Computed values

The (001) facet of bcc Au was studied in r2SCAN, where its surface energy per unit area equals 1.13 J/m2. When Au (Fm-3m) is measured, the mean surface energy is 1.41 J/m² (at melting point, in vacuum, zero creep).
Within DD-r²SCANH with spin-orbit coupling, Ba2As2O7 [Pnma] is found to have a computed band gap of 7.71 eV.
Within HSE06, Ho2CF2 [P-3m1] (remark: 4f levels left out) is found to have a computed smallest direct band-gap energy E$_g$,dir of 2.13 eV.
Within VASP (PBE, initial state), the HO-Si(O)-S-Si-SH dimer structure (ε = +0.5%) is found to have a ΔE$_B$(O 1s) of -0.95 eV and a Si 2p chemical shift for the right-hand atom of 0.84 eV.